Relaxed structures from a DFT study of the step Hf-O-H* + TiCl4 → Hf-O-TiCl3* + HCl (earlier: HfCl4 binds at O-H and loses Cl as HCl, then H2O replaces the grafted group's Cl with OH, releasing HCl (three times)) on α-cristobalite SiO2(101) with 4.9 single silanols per nm²

They can include metastable forms, forms that only their symmetry keeps from distorting, and reference structures, such as a clean host or a free molecule. Many lattices were held, and may come from another functional. Learned potentials proposed many of the starting structures, and made any amorphous part.

A slab (3 Cl, 17 H, 1 Hf, 67 O, 32 Si and 1 Ti atoms), relaxed in r2SCAN+rVV10 with the first 40 atoms held:
121
Lattice="12.8567 0 0 -2.0524 12.6918 0 0 0 23" pbc="T T F"
H 7.08 2.814 4.75
H 3.353 5.987 4.75
H -0.375 9.16 4.75
H 8.755 12.333 4.75
H 1.73 0.184 5.224
H 10.859 3.357 5.224
H 7.132 6.53 5.224
H 3.405 9.703 5.224
O 5.86 1.102 6.082
Si 6.589 2.542 6.105
O 2.133 4.275 6.082
Si 2.862 5.715 6.105
O 11.262 7.448 6.082
Si -0.866 8.888 6.105
O 7.535 10.621 6.082
Si 8.264 12.061 6.105
O 9.266 0.518 6.524
O 5.539 3.691 6.524
O 1.812 6.864 6.524
O 10.942 10.037 6.524
Si 2.254 0.294 6.593
O 0 2.816 6.648
Si 11.383 3.467 6.593
O 9.129 5.989 6.648
Si 7.656 6.64 6.593
O 5.402 9.162 6.648
Si 3.929 9.813 6.593
O 1.675 12.335 6.648
O 2.383 1.84 7.04
O 11.512 5.013 7.04
O 7.785 8.186 7.04
O 4.058 11.358 7.04
Si 5.232 0.017 7.095
Si 1.505 3.19 7.095
Si 10.634 6.363 7.095
Si 6.907 9.536 7.095
O 7.806 2.577 7.164
O 4.078 5.75 7.164
O 0.351 8.923 7.164
O 9.48 12.096 7.164
Si 9.105 1.718 7.604
O 10.409 2.671 7.619
Si 5.378 4.894 7.606
O 6.683 5.847 7.616
Si 1.648 8.065 7.591
O 2.954 9.019 7.618
Si 10.779 11.237 7.599
O -0.774 12.192 7.616
O 5.27 0.661 8.58
O 1.503 3.814 8.588
O 10.652 7 8.577
O 6.981 10.171 8.575
O 8.9 1.131 9.101
O 5.188 4.345 9.114
O 1.424 7.467 9.069
O 10.576 10.637 9.082
O 1.765 11.658 9.927
Si 4.595 0.383 10.015
O 0.117 2.131 10.049
O 9.313 5.275 10.024
Si 10.05 6.72 10.046
O 5.599 8.427 9.955
Si 6.363 9.848 10.022
Si 0.89 3.554 10.062
O 3.61 1.579 10.427
O 8.998 7.889 10.425
O 5.293 11.023 10.363
O -0.129 4.742 10.461
Si 9.435 1.296 10.623
Si 5.71 4.511 10.642
Si 1.989 7.66 10.569
Si -1.749 10.828 10.599
O 3.46 7.013 10.694
O 10.897 0.649 10.804
O 7.188 3.889 10.806
O -0.279 10.174 10.766
O 2.139 9.231 10.936
Si 1.253 10.58 11.028
O -1.603 12.388 10.976
O 5.773 0.323 11.145
Si 12.432 1.049 11.134
O 9.539 2.844 11.051
Si 8.727 4.241 11.13
O 5.816 6.059 11.103
O 11.24 6.767 11.133
Si 4.97 7.434 11.073
O 2.083 3.567 11.151
O 7.496 9.883 11.166
Si 5.071 12.195 11.432
O 8.385 0.481 11.579
Si 3.4 2.731 11.562
O 4.699 3.695 11.6
Si -0.298 5.926 11.556
O 0.985 6.911 11.574
Si 8.836 9.041 11.562
O 10.085 10.064 11.581
O 5.091 8.279 12.46
O 1.521 11.247 12.48
O 12.511 1.631 12.638
O 8.852 4.901 12.611
O 4.711 11.409 12.882
H 0.51 1.909 12.986
O 3.08 2.097 13.011
H 9.733 4.928 13.004
O -0.528 5.277 13.023
O 8.719 8.415 13.044
H 5.075 10.503 12.953
H 8.287 7.561 13.138
H 4.636 7.936 13.247
H 3.775 1.645 13.522
H -0.216 5.811 13.765
Hf 2.734 11.379 13.969
O 4.955 0.568 14.481
O 3.564 9.638 14.488
Cl 3.259 6.671 14.67
Cl 0.266 8.077 14.733
H 5.403 1.138 15.107
Ti 2.384 8.643 15.383
O 1.516 10.605 15.409
H 0.558 10.666 15.487
Cl 2.779 8.591 17.545

A slab (3 Cl, 17 H, 1 Hf, 67 O, 32 Si and 1 Ti atoms), relaxed in rev-vdW-DF2 with the first 40 atoms held:
121
Lattice="12.8567 0 0 -2.0524 12.6918 0 0 0 23" pbc="T T F"
H 7.08 2.814 4.75
H 3.353 5.987 4.75
H -0.375 9.16 4.75
H 8.755 12.333 4.75
H 1.73 0.184 5.224
H 10.859 3.357 5.224
H 7.132 6.53 5.224
H 3.405 9.703 5.224
O 5.86 1.102 6.082
Si 6.589 2.542 6.105
O 2.133 4.275 6.082
Si 2.862 5.715 6.105
O 11.262 7.448 6.082
Si -0.866 8.888 6.105
O 7.535 10.621 6.082
Si 8.264 12.061 6.105
O 9.266 0.518 6.524
O 5.539 3.691 6.524
O 1.812 6.864 6.524
O 10.942 10.037 6.524
Si 2.254 0.294 6.593
O 0 2.816 6.648
Si 11.383 3.467 6.593
O 9.129 5.989 6.648
Si 7.656 6.64 6.593
O 5.402 9.162 6.648
Si 3.929 9.813 6.593
O 1.675 12.335 6.648
O 2.383 1.84 7.04
O 11.512 5.013 7.04
O 7.785 8.186 7.04
O 4.058 11.358 7.04
Si 5.232 0.017 7.095
Si 1.505 3.19 7.095
Si 10.634 6.363 7.095
Si 6.907 9.536 7.095
O 7.806 2.577 7.164
O 4.078 5.75 7.164
O 0.351 8.923 7.164
O 9.48 12.096 7.164
Si 9.107 1.713 7.627
Si 5.38 4.89 7.629
O 6.692 5.848 7.648
Si 1.648 8.06 7.613
O 2.963 9.02 7.649
Si 10.78 11.231 7.621
O -0.764 12.193 7.647
O 10.418 2.673 7.651
O 5.266 0.672 8.592
O 1.5 3.827 8.599
O 10.657 7.015 8.585
O 6.982 10.178 8.589
O 8.894 1.119 9.134
O 5.179 4.329 9.146
O 1.405 7.446 9.096
O 10.559 10.617 9.109
Si 4.58 0.392 10.036
O 9.311 5.264 10.032
O 5.585 8.424 9.985
Si 6.351 9.859 10.045
O 1.759 11.648 9.95
O 0.119 2.119 10.073
Si 0.877 3.564 10.081
Si 10.037 6.729 10.057
O 3.571 1.589 10.443
O 8.959 7.894 10.427
O 5.261 11.038 10.373
O -0.171 4.747 10.476
Si 1.992 7.635 10.602
Si -1.745 10.801 10.634
Si 9.446 1.278 10.666
Si 5.717 4.495 10.683
O 3.463 6.953 10.718
O 10.91 0.605 10.846
O 7.199 3.848 10.845
O -0.273 10.114 10.789
O 2.178 9.214 10.97
O -1.559 12.369 11.013
O 9.582 2.836 11.102
Si 4.97 7.42 11.117
Si 1.261 10.557 11.063
O 5.757 0.359 11.188
Si 12.452 1.029 11.178
O 2.071 3.611 11.186
Si 8.744 4.232 11.168
O 5.852 6.052 11.152
O 11.222 6.804 11.167
O 7.479 9.912 11.213
Si 5.05 12.199 11.475
O 8.385 0.476 11.641
Si 3.377 2.738 11.603
Si -0.325 5.929 11.595
O 0.982 6.902 11.637
Si 8.812 9.031 11.6
O 10.08 10.052 11.638
O 4.701 3.686 11.663
O 5.057 8.273 12.517
O 1.511 11.227 12.531
O 12.537 1.614 12.696
O 8.877 4.92 12.653
O 4.672 11.395 12.926
H 0.559 1.849 13.05
H 5.044 10.479 12.994
O 3.024 2.094 13.055
H 9.768 4.903 13.055
O -0.588 5.265 13.066
H 8.391 7.437 13.128
O 8.672 8.367 13.078
H 4.639 7.884 13.317
H 3.722 1.644 13.587
H -0.27 5.795 13.824
Hf 2.694 11.368 14.055
O 4.893 0.572 14.565
O 3.564 9.666 14.642
Cl 3.317 6.683 14.828
Cl 0.27 7.979 14.906
H 5.341 1.13 15.218
Ti 2.382 8.64 15.524
H 0.46 10.593 15.49
O 1.433 10.577 15.461
Cl 2.749 8.632 17.694

A slab (3 Cl, 17 H, 1 Hf, 67 O, 32 Si and 1 Ti atoms), relaxed in PBEsol with the first 40 atoms held:
121
Lattice="12.8567 0 0 -2.0524 12.6918 0 0 0 23" pbc="T T F"
H 7.08 2.814 4.75
H 3.353 5.987 4.75
H -0.375 9.16 4.75
H 8.755 12.333 4.75
H 1.73 0.184 5.224
H 10.859 3.357 5.224
H 7.132 6.53 5.224
H 3.405 9.703 5.224
O 5.86 1.102 6.082
Si 6.589 2.542 6.105
O 2.133 4.275 6.082
Si 2.862 5.715 6.105
O 11.262 7.448 6.082
Si -0.866 8.888 6.105
O 7.535 10.621 6.082
Si 8.264 12.061 6.105
O 9.266 0.518 6.524
O 5.539 3.691 6.524
O 1.812 6.864 6.524
O 10.942 10.037 6.524
Si 2.254 0.294 6.593
O 0 2.816 6.648
Si 11.383 3.467 6.593
O 9.129 5.989 6.648
Si 7.656 6.64 6.593
O 5.402 9.162 6.648
Si 3.929 9.813 6.593
O 1.675 12.335 6.648
O 2.383 1.84 7.04
O 11.512 5.013 7.04
O 7.785 8.186 7.04
O 4.058 11.358 7.04
Si 5.232 0.017 7.095
Si 1.505 3.19 7.095
Si 10.634 6.363 7.095
Si 6.907 9.536 7.095
O 7.806 2.577 7.164
O 4.078 5.75 7.164
O 0.351 8.923 7.164
O 9.48 12.096 7.164
Si 9.109 1.717 7.622
O 10.417 2.674 7.638
Si 5.382 4.893 7.625
O 6.69 5.849 7.635
Si 1.65 8.063 7.604
O 2.96 9.021 7.638
Si 10.782 11.234 7.614
O -0.767 12.194 7.635
O 5.264 0.66 8.592
O 1.491 3.812 8.602
O 10.666 7.005 8.583
O 6.971 10.159 8.594
O 8.916 1.149 9.14
O 1.414 7.451 9.085
O 10.578 10.633 9.105
O 5.198 4.363 9.153
Si 4.585 0.403 10.039
O 9.296 5.275 10.021
Si 10.038 6.726 10.048
O 5.552 8.448 10.016
O 1.736 11.68 9.976
O 0.104 2.14 10.097
Si 0.882 3.568 10.09
Si 6.351 9.859 10.056
O 3.598 1.614 10.437
O 8.975 7.902 10.403
O 5.29 11.057 10.385
O -0.144 4.764 10.492
Si 1.979 7.663 10.592
Si 11.1 10.824 10.636
Si 9.435 1.319 10.679
Si 5.702 4.538 10.698
O 3.441 6.984 10.743
O -0.284 10.158 10.827
O 10.895 0.664 10.902
O 7.184 3.913 10.895
O 2.159 9.24 10.936
O -1.597 12.388 11.018
O 9.544 2.871 11.125
Si 1.255 10.58 11.077
O 5.762 0.365 11.179
Si 12.445 1.059 11.208
O 2.078 3.608 11.186
Si 8.733 4.278 11.184
O 5.813 6.087 11.183
O 11.21 6.787 11.165
Si 4.939 7.456 11.154
O 7.485 9.898 11.212
Si 5.056 12.218 11.474
O 8.374 0.51 11.64
Si 3.387 2.746 11.602
Si -0.32 5.949 11.597
O 0.96 6.95 11.626
Si 8.82 9.022 11.584
O 10.071 10.059 11.624
O 4.691 3.714 11.662
O 5.02 8.308 12.546
O 8.914 4.992 12.649
O 1.543 11.202 12.554
O 12.585 1.628 12.722
O 4.671 11.437 12.928
H 0.628 1.845 13.036
O 3.036 2.097 13.046
H 9.818 4.969 13.022
O 8.681 8.337 13.047
H 5.045 10.523 13.027
O -0.571 5.327 13.083
H 8.523 7.375 13.066
H 4.7 7.886 13.381
H 3.72 1.613 13.578
H -0.183 5.842 13.82
Hf 2.722 11.389 14.065
O 4.803 0.592 14.563
O 3.725 9.814 14.753
Cl 3.764 6.864 15.101
Cl 0.616 7.794 15.131
H 5.21 1.155 15.238
H 0.525 10.374 15.399
O 1.489 10.512 15.437
Ti 2.631 8.743 15.672
Cl 2.978 8.914 17.824
